{"compound": "ZrNi2Pt", "space_group": "P4/mmm", "method": "DFT-r2SCAN", "zz component of the Pt electric-field-gradient tensor in its principal axis system [×10²¹ V/m²]": -12.5, "η of the EFG at Pt": 0.00}
{"compound": "Au2AgSn", "space_group": "Pmmn", "method": "DFT-r2SCAN", "zz component of the Au electric-field-gradient tensor in its principal axis system [×10²¹ V/m²]": -7.02, "η of the EFG at Au": 0.39, "size of the Au NMR quadrupolar coupling CQ [MHz]": 92.8, "maximum gold nuclear quadrupole resonance (NQR) frequency [MHz]": 47.6, "η of the EFG at Ag": 0.40}
{"compound": "TlAgHgBr4", "space_group": "P2_1/m", "method": "r2SCAN+rVV10", "zz component of the Hg electric-field-gradient tensor in its principal axis system [×10²¹ V/m²]": 32.9, "η of the EFG at Hg": 0.75}
{"compound": "BaPtZnSn2", "space_group": "P4/nmm", "method": "DFT-r2SCAN", "zz component of the Pt electric-field-gradient tensor in its principal axis system [×10²¹ V/m²]": -8.02, "η of the EFG at Pt": 0.00}
{"compound": "CoPtSn4", "space_group": "P4/mmm", "method": "DFT-r2SCAN", "zz component of the Pt electric-field-gradient tensor in its principal axis system [×10²¹ V/m²]": 1.25, "η of the EFG at Pt": 0.00}
{"compound": "YAuZn3", "space_group": "Cmcm", "method": "DFT-r2SCAN", "zz component of the Au electric-field-gradient tensor in its principal axis system [×10²¹ V/m²]": -9.90, "η of the EFG at Au": 0.39, "size of the Au NMR quadrupolar coupling CQ [MHz]": 131, "maximum gold nuclear quadrupole resonance (NQR) frequency [MHz]": 67.1}
{"compound": "LaPtAu", "space_group": "Imm2", "method": "DFT-r2SCAN", "zz component of the Pt electric-field-gradient tensor in its principal axis system [×10²¹ V/m²]": -26.5, "η of the EFG at Pt": 0.86, "zz component of the Au electric-field-gradient tensor in its principal axis system [×10²¹ V/m²]": 27.7, "η of the EFG at Au": 0.88, "size of the Au NMR quadrupolar coupling CQ [MHz]": 366, "maximum gold nuclear quadrupole resonance (NQR) frequency [MHz]": 205}
{"compound": "Pd3Pt3Au2", "space_group": "C2/m", "method": "DFT-r2SCAN", "zz component of the Au electric-field-gradient tensor in its principal axis system [×10²¹ V/m²]": -2.04, "η of the EFG at Au": 0.14, "size of the Au NMR quadrupolar coupling CQ [MHz]": 26.9, "maximum gold nuclear quadrupole resonance (NQR) frequency [MHz]": 13.5}
{"compound": "Ir2NiGa", "space_group": "P4/mmm", "method": "DFT-r2SCAN", "zz component of the Ir electric-field-gradient tensor in its principal axis system [×10²¹ V/m²]": -2.33, "η of the EFG at Ir": 0.24, "size of the Ir NMR quadrupolar coupling CQ [MHz]": 45.9, "maximum iridium nuclear quadrupole resonance (NQR) frequency [MHz]": 23.2}
{"compound": "AuSeCl7", "space_group": "P2_1/c", "method": "r2SCAN+rVV10", "zz component of the Au electric-field-gradient tensor in its principal axis system [×10²¹ V/m²]": -2.40, "η of the EFG at Au": 0.90, "size of the Au NMR quadrupolar coupling CQ [MHz]": 31.7, "maximum gold nuclear quadrupole resonance (NQR) frequency [MHz]": 17.9}
{"compound": "YMgPt2", "space_group": "P4/mmm", "method": "DFT-r2SCAN", "zz component of the Pt electric-field-gradient tensor in its principal axis system [×10²¹ V/m²]": -14.9, "η of the EFG at Pt": 0.15}
{"compound": "Y5Cu2Au", "space_group": "I4/mcm", "method": "DFT-r2SCAN", "zz component of the Au electric-field-gradient tensor in its principal axis system [×10²¹ V/m²]": -4.67, "η of the EFG at Au": 0.00}
{"compound": "Pd3AuSb", "space_group": "C2/c", "method": "DFT-r2SCAN", "zz component of the Au electric-field-gradient tensor in its principal axis system [×10²¹ V/m²]": 4.37, "η of the EFG at Au": 0.20, "size of the Au NMR quadrupolar coupling CQ [MHz]": 57.8, "maximum gold nuclear quadrupole resonance (NQR) frequency [MHz]": 29.1}
{"compound": "Li5Pt2Si", "space_group": "P-4m2", "method": "DFT-r2SCAN", "zz component of the Pt electric-field-gradient tensor in its principal axis system [×10²¹ V/m²]": 17.1, "η of the EFG at Pt": 0.93}
{"compound": "La2Ni15Au2", "space_group": "R-3m", "method": "DFT-r2SCAN", "zz component of the Au electric-field-gradient tensor in its principal axis system [×10²¹ V/m²]": 15.8, "η of the EFG at Au": 0.00}
{"compound": "SrAu2", "space_group": "I4_1/amd", "method": "DFT-r2SCAN", "zz component of the Au electric-field-gradient tensor in its principal axis system [×10²¹ V/m²]": 30.4, "η of the EFG at Au": 0.60}
{"compound": "Ti2PtAu", "space_group": "P4/mmm", "method": "DFT-r2SCAN", "zz component of the Au electric-field-gradient tensor in its principal axis system [×10²¹ V/m²]": -15.8, "η of the EFG at Au": 0.00, "size of the Au NMR quadrupolar coupling CQ [MHz]": 210, "maximum gold nuclear quadrupole resonance (NQR) frequency [MHz]": 105}
{"compound": "NiAuIn2", "space_group": "P-3m1", "method": "DFT-r2SCAN", "zz component of the Au electric-field-gradient tensor in its principal axis system [×10²¹ V/m²]": -38.1, "η of the EFG at Au": 0.00}
{"compound": "IrPd2Zn8", "space_group": "Immm", "method": "DFT-r2SCAN", "zz component of the Ir electric-field-gradient tensor in its principal axis system [×10²¹ V/m²]": -10.7, "η of the EFG at Ir": 0.77, "size of the Ir NMR quadrupolar coupling CQ [MHz]": 211, "maximum iridium nuclear quadrupole resonance (NQR) frequency [MHz]": 115}
{"compound": "VWPt2", "space_group": "Cmmm", "method": "DFT-r2SCAN", "zz component of the V electric-field-gradient tensor in its principal axis system [×10²¹ V/m²]": -0.38, "η of the EFG at V": 0.12, "size of the V NMR quadrupolar coupling CQ [MHz]": 0.475, "maximum vanadium nuclear quadrupole resonance (NQR) frequency [MHz]": 0.102, "η of the EFG at W": 0.06}
{"compound": "SrEuMnO4", "space_group": "I4mm", "method": "r2SCAN+U", "zz component of the Sr electric-field-gradient tensor in its principal axis system [×10²¹ V/m²]": -3.91, "size of the Sr NMR quadrupolar coupling CQ [MHz]": 28.8, "maximum strontium nuclear quadrupole resonance (NQR) frequency [MHz]": 4.80, "zz component of the Mn electric-field-gradient tensor in its principal axis system [×10²¹ V/m²]": 3.19, "size of the Mn NMR quadrupolar coupling CQ [MHz]": 25.4, "maximum manganese nuclear quadrupole resonance (NQR) frequency [MHz]": 7.63}
{"compound": "Ca2RuPt3Si4", "space_group": "P-4m2", "method": "DFT-r2SCAN", "zz component of the Ru electric-field-gradient tensor in its principal axis system [×10²¹ V/m²]": 1.33}
{"compound": "NiPd4Pt2", "space_group": "Cmmm", "method": "DFT-r2SCAN", "zz component of the Pt electric-field-gradient tensor in its principal axis system [×10²¹ V/m²]": -2.50, "η of the EFG at Pt": 0.87}
{"compound": "Ba2AuIn7", "space_group": "P4mm", "method": "DFT-r2SCAN", "zz component of the Au electric-field-gradient tensor in its principal axis system [×10²¹ V/m²]": -6.00, "η of the EFG at Au": 0.00, "size of the Au NMR quadrupolar coupling CQ [MHz]": 79.4, "maximum gold nuclear quadrupole resonance (NQR) frequency [MHz]": 39.7}
{"compound": "Hf2TiAuC", "space_group": "P4/mmm", "method": "DFT-r2SCAN", "zz component of the Au electric-field-gradient tensor in its principal axis system [×10²¹ V/m²]": -4.69, "η of the EFG at Au": 0.00, "size of the Au NMR quadrupolar coupling CQ [MHz]": 62.1, "maximum gold nuclear quadrupole resonance (NQR) frequency [MHz]": 31.0}
{"compound": "CaZrTiIr2", "space_group": "I-4m2", "method": "DFT-r2SCAN", "zz component of the Ir electric-field-gradient tensor in its principal axis system [×10²¹ V/m²]": -28.0, "η of the EFG at Ir": 0.22, "size of the Ir NMR quadrupolar coupling CQ [MHz]": 552, "maximum iridium nuclear quadrupole resonance (NQR) frequency [MHz]": 278}
{"compound": "Ca2PdAuN", "space_group": "P4/mmm", "method": "DFT-r2SCAN", "zz component of the Au electric-field-gradient tensor in its principal axis system [×10²¹ V/m²]": -5.74, "η of the EFG at Au": 0.00}
{"compound": "Au2Zn5", "space_group": "C2/c", "method": "DFT-r2SCAN", "zz component of the Au electric-field-gradient tensor in its principal axis system [×10²¹ V/m²]": -9.19, "η of the EFG at Au": 0.66, "size of the Au NMR quadrupolar coupling CQ [MHz]": 122, "maximum gold nuclear quadrupole resonance (NQR) frequency [MHz]": 65.0}
{"compound": "Au(AsF6)F", "space_group": "Imma", "method": "DFT-r2SCAN", "zz component of the Au electric-field-gradient tensor in its principal axis system [×10²¹ V/m²]": 22.8, "η of the EFG at Au": 0.52, "size of the Au NMR quadrupolar coupling CQ [MHz]": 301, "maximum gold nuclear quadrupole resonance (NQR) frequency [MHz]": 157}
{"compound": "SrPtGa6", "space_group": "P4/mmm", "method": "DFT-r2SCAN", "zz component of the Pt electric-field-gradient tensor in its principal axis system [×10²¹ V/m²]": 7.47, "η of the EFG at Pt": 0.00}
{"compound": "BaAu2AlSe4", "space_group": "I222", "method": "r2SCAN+rVV10", "zz component of the Au electric-field-gradient tensor in its principal axis system [×10²¹ V/m²]": -21.8, "η of the EFG at Au": 0.12}
{"compound": "Mg3Ag3Au2", "space_group": "Pmmm", "method": "DFT-r2SCAN", "zz component of the Au electric-field-gradient tensor in its principal axis system [×10²¹ V/m²]": -5.83, "η of the EFG at Au": 0.43, "size of the Au NMR quadrupolar coupling CQ [MHz]": 77.1, "maximum gold nuclear quadrupole resonance (NQR) frequency [MHz]": 39.7}